DFT (PBEsol) gives zinc silicon nitride (ZnSiN2) (R-3m) a formation energy of -0.5 eV per atom.
SevenNet-0 (machine-learned potential) gives Fe2TaGe (iron tantalum germanide) (Fm-3m) a formation energy of -0.3 eV per atom.
r2SCAN meta-GGA gives intermetallic MgHfAu2 (Fm-3m) a formation energy of -0.6 eV per atom.
SevenNet-0 (machine-learned potential) gives Cd2Sb2O7 (C2/m) a formation energy of -1.2 eV per atom.
DFT (PBEsol) gives intermetallic MoCu3 (Pm-3m) (remark: not the ground state) a formation energy of 0.5 eV per atom.
DFT (PBEsol) gives BaCu2GeS3Se (P1) a formation energy of -0.8 eV per atom.
BEEF-vdW predicts that CHf3O2 (I4/mmm) has a formation energy of -1.8 eV per atom.
DFT (PBEsol) gives beta-magnesium silver antimonide a formation energy of -0.2 eV per atom.
mBEEF gives Al4BNSb4 (R3m) a formation energy of 0.0 eV per atom.
r²SCAN+SOC gives AgAuC6CuNa3 (Cm) a formation energy of 0.2 eV per atom.
PET-OMat-S (machine-learned potential) gives CdHgMg2Te6Zn2 (P2) a formation energy of -0.4 eV per atom.
optB88-vdW gives ordered Ba1.5Ca2.5Cd (P1) (remark: doubtful: it includes the strain energy of another functional's geometry) a formation energy of -0.1 eV per atom.
AM05 gives ordered W1.5Mo3.5Ta (Immm) (remark: doubtful: it includes the strain energy of another functional's geometry) a formation energy of -0.1 eV per atom.
DFT (PBEsol) predicts that RbLiS (rubidium lithium sulfide) (P-6m2) has a formation energy of -1.2 eV per atom.
HSE06 hybrid DFT gives LaPdZn2Si (lanthanum palladium zinc silicide) (I4mm) a formation energy of -0.7 eV per atom.
DFT-LDA gives Sc5SbAs4 (Immm) (remark: doubtful: it includes the strain energy of another functional's geometry) a formation energy of -1.4 eV per atom.